PBEsol ΔSCF on r²SCAN+rVV10 geometries run on clean Ir(111), Cl atom (in Cl3Ge; bonded to Ge, and to Ir of the surface; one of 2 alike) of reacted GeCl4 (split into Cl3Ge (on Ir) and Cl (on Ir)), 0.98 nm⁻² coverage (remark: its lab check passed, but had no case like this; other products may be lower) finished: core-level Cl 2p3/2 binding energy (from the Fermi level, calibrated to one measured line) = 198.60 eV